According to PBEsol, BaSrPb2O6 (P4mm, No. 99) has a formation energy of -1.73 eV/atom.

At the PBE level, a sheet of WMoTe4 (+1.5% uniaxial strain along a shortest lattice vector) shows a lattice constant a of 3.601 Å, a lattice constant b of 6.127 Å, a mean distance to the nearest neighbour of 2.729 Å, a height between the outermost atoms of 3.602 Å, a shortest distance from Te to its first shell of neighbours of 2.729 Å and a longest distance from Te to its first shell of neighbours of 2.743 Å.